Calculated properties

HSE gives Zn$_{4}$IrMn [Immm] (remark: not the ground state) a formation energy from the elements of -0.24 eV per atom.
GGA-PBEsol predicts that NiCuSrP$_{2}$ [F222] (F222 order) has a formation energy from the elements of -0.74 eV per atom.
OFR2 predicts that TiNi3 [R-3m] (remark: doubtful: it includes the strain energy of another functional's geometry) has a formation energy from the elements of -0.49 eV per atom. When TiNi3 (hexagonal, P63/mmc) is measured, the formation enthalpy is -139.3 kJ/mol, or -0.3609 eV/atom (298 K).
HSE gives AgNa$_{2}$RbO$_{2}$ [I4/mmm] (remark: doubtful: it includes the strain energy of another functional's geometry) a formation energy from the elements of -0.95 eV per atom.
GGA-PBEsol gives Ta$_{2}$La$_{3}$Y$_{3}$O$_{14}$ [C2] a formation energy from the elements of -3.49 eV per atom.
GGA-PBEsol gives AlHf$_{7}$N$_{2}$ [Fm$\bar{3}$m] a formation energy from the elements of -0.83 eV per atom.
r²SCAN gives ordered Sn$_{1.75}$Si$_{0.25}$C [P3m1] a formation energy from the elements of 0.67 eV per atom.
GGA-PBEsol predicts that CaSiCl$_{6}$ [Fm$\bar{3}$m] has a formation energy from the elements of -1.46 eV per atom.
HSE gives Pb$_{5}$Se$_{2}$S$_{2}$Te [Immm] a formation energy from the elements of -0.53 eV per atom.
SOGGA11 predicts that Ti3Cr2 [R-3m] has a formation energy from the elements of 0.00 eV per atom.
GGA-PBEsol gives Cd$_{2}$CaSSe$_{2}$ [Imm2] a formation energy from the elements of -0.98 eV per atom.
PET-OMat-S (machine-learned potential) gives MgAg$_{2}$SiTe$_{4}$ [I$\bar{4}$] a formation energy from the elements of -0.29 eV per atom.